First-principles data

MoSi2 on ZnO(10-10) was studied in r²SCAN, where its γ_int equals 1.79 J m⁻².
Within r²SCAN, ZnO(0001) with a CaPb3 overlayer is found to have a γ_int of -1.18 J m⁻².
Within r²SCAN, GaN(10-10) with a RuO2 overlayer is found to have a γ_int of -0.13 J m⁻².
Within r²SCAN, AlGaAs2(110) with a CuGa2 overlayer is found to have a γ_int of 0.74 J m⁻².